Calculated properties

formula & space group & system & theory & distance between Sb and its nearest neighbor As in the +2 charge state [angstrom] & Sb displacement from the ideal lattice site, charge state +2 [angstrom] & distance between Sb and its nearest neighbor As in the 0 charge state [angstrom] & Sb displacement from the ideal lattice site, charge state 0 [angstrom] \\
\hline
AlGa$_{7}$As$_{8}$ & No. 216 & Al-site Sb (Sb$_{Al}$), an ordered alloy & DD-RSH-CAM & 2.59 & 0.03 & 2.67 & 0.53 \\